Computed values

r²SCAN+rVV10 run on cluster of 4 Ti atoms on Ru(0001), lowest-energy 3D or upright configuration finished: shortest Ti-Ti bond length in the cluster = 2.74 angstrom, nearest-neighbor distance to a surface Ru atom = 2.40 angstrom, net Bader charge of the cluster = 2.80 e, cluster net spin magnetic moment from Hirshfeld analysis = 4.9 μB, metal–support adhesion energy of the whole cluster, with the free cluster held in its adsorbed shape (positive if bound) = 13.64 eV